Calculated properties

Calculations on gaseous HfEtCl3 (name: trichloro(ethyl)hafnium) with G0W0@ωB97X-D3(BJ)//ωB97X-D3(BJ) (remark: not checked against measurements) yield an electron binding energy of occupied level 1, numbered downward from the highest with degenerate levels taken together of 10.1 eV, an electron binding energy of occupied level 2, numbered downward from the highest with degenerate levels taken together of 11.9 eV, an electron binding energy of occupied level 3, numbered downward from the highest with degenerate levels taken together of 12.2 eV, an electron binding energy of occupied level 4, numbered downward from the highest with degenerate levels taken together of 12.6 eV, an electron binding energy of occupied level 5, numbered downward from the highest with degenerate levels taken together of 13.0 eV and an electron binding energy of occupied level 6, numbered downward from the highest with degenerate levels taken together of 13.3 eV. Calculations on gaseous Ta(OMe)4 (name: tetramethoxotantalum) with G0W0@ωB97X-D3(BJ)//ωB97X-D3(BJ) (remark: not checked against measurements) yield an electron binding energy of occupied level 1, numbered downward from the highest with degenerate levels taken together of 6.5 eV, an electron binding energy of occupied level 2, numbered downward from the highest with degenerate levels taken together of 9.9 eV, an electron binding energy of occupied level 3, numbered downward from the highest with degenerate levels taken together of 10.5 eV, an electron binding energy of occupied level 4, numbered downward from the highest with degenerate levels taken together of 10.6 eV, an electron binding energy of occupied level 5, numbered downward from the highest with degenerate levels taken together of 11.3 eV and an electron binding energy of occupied level 6, numbered downward from the highest with degenerate levels taken together of 11.7 eV. Calculations on gaseous Ru(CO)(tBu-dad) (name: carbonyl(1,4-di-tert-butyl-1,4-diazabutadiene)ruthenium) with G0W0@ωB97X-D3(BJ)//ωB97X-D3(BJ) (remark: not checked against measurements; a ground state's spin is unsure) yield an electron binding energy of occupied level 1, numbered downward from the highest with degenerate levels taken together of 6.3 eV, an electron binding energy of occupied level 2, numbered downward from the highest with degenerate levels taken together of 7.3 eV, an electron binding energy of occupied level 3, numbered downward from the highest with degenerate levels taken together of 7.6 eV, an electron binding energy of occupied level 4, numbered downward from the highest with degenerate levels taken together of 7.8 eV, an electron binding energy of occupied level 5, numbered downward from the highest with degenerate levels taken together of 9.7 eV and an electron binding energy of occupied level 6, numbered downward from the highest with degenerate levels taken together of 11.1 eV. With G0W0@ωB97X-D3(BJ)//ωB97X-D3(BJ), we obtain for gaseous NbCl5(thf) (name: pentachloro(tetrahydrofuran)niobium) (remark: not checked against measurements) an electron binding energy of occupied level 1, numbered downward from the highest with degenerate levels taken together of 10.4 eV, an electron binding energy of occupied level 2, numbered downward from the highest with degenerate levels taken together of 11.0 eV, an electron binding energy of occupied level 3, numbered downward from the highest with degenerate levels taken together of 11.1 eV, an electron binding energy of occupied level 4, numbered downward from the highest with degenerate levels taken together of 11.3 eV, an electron binding energy of occupied level 5, numbered downward from the highest with degenerate levels taken together of 11.5 eV and an electron binding energy of occupied level 6, numbered downward from the highest with degenerate levels taken together of 12.4 eV.